Simulation summary

At the HSE06 hybrid DFT level, In3PtAu2 in P4/mmm (on the lattice of Mg3PtAu2) shows an average DOS within approximately ±0.2 eV of the Fermi level of 0.184 states/eV per atom.
According to rMS-RPBEl, Ir3Ni2GeSi4 in Amm2 has an average DOS within approximately ±0.2 eV of the Fermi level of 0.443 states/eV per atom.
According to DFT (PBEsol), Co8Pt in I4/mmm (on the lattice of Co8Ni) has an average DOS within approximately ±0.2 eV of the Fermi level of 1.048 states/eV per atom, a degree of spin polarisation around E_F of -57.79 %, a polycrystalline shear modulus in the Voigt-Reuss-Hill approximation of 140.3 GPa, a Young's modulus (Voigt–Reuss–Hill average) of 365.6 GPa, a c11 of 544.0 GPa and a c12 of 139.9 GPa.
According to optB88-vdW, Hf3Ga2 in P4/mbm ((001) biaxial strain, ε_∥ = +3%, ε_⊥ = 0) has an average DOS within approximately ±0.2 eV of the Fermi level of 1.121 states/eV per atom.
According to DFT (PBEsol), CdAg3 in P63/mmc has an average DOS within approximately ±0.2 eV of the Fermi level of 0.245 states/eV per atom.
According to MS2, Al5N4P in I-4m2 has an average DOS within approximately ±0.2 eV of the Fermi level of 0.051 states/eV per atom.
At the DFT (PBEsol) level, Sb2B2P3As in P3m1 shows an average DOS within approximately ±0.2 eV of the Fermi level of 0.236 states/eV per atom, a polycrystalline shear modulus in the Voigt-Reuss-Hill approximation of 32.30 GPa, a Young's modulus (Voigt–Reuss–Hill average) of 84.67 GPa, a c11 of 209.3 GPa, a c12 of 73.29 GPa and a c13 of 6.07 GPa.
At the DFT (PBEsol) level, LaTa2Sn2 in I4/mmm shows an average DOS within approximately ±0.2 eV of the Fermi level of 0.383 states/eV per atom.